Computed values

- Li3PbF7 (space group Cm): DFT (r2SCAN) E_f -2.66 eV per atom
- Sc-Ag-Ga compound Sc3AgGa12 (space group P4/mmm): DFT (r2SCAN) E_f -0.33 eV per atom
- Y5BiTe4 (space group Immm): r2SCAN+rVV10 E_f -1.47 eV per atom
- thallium silver neptunium selenide Tl2AgNp2Se6 (space group P-1): r2SCAN+rVV10 E_f -0.96 eV per atom
- Mg-Al compound Mg3Al (space group Imm2): DFT (r2SCAN) E_f 0.03 eV per atom
- Ti-Mn-Sn compound Ti6MnSn2 (space group P-62m): DFT (r2SCAN) E_f -0.26 eV per atom
- RbEr(SO4)2 (space group P-3): DFT (r2SCAN) E_f -2.27 eV per atom
- tin tantalum selenide Sn2TaSe6 (space group C2/m): r2SCAN+rVV10 E_f -0.56 eV per atom